Compound; Symmetry; Functional; Remark; Mixing energy relative to Ga₃PAs₂ and Al₃PAs₂ in the Imm2 structure [meV/atom]
AlGa5P2As4; P1; r²SCAN; doubtful: it includes the strain energy of another functional's geometry; 2.674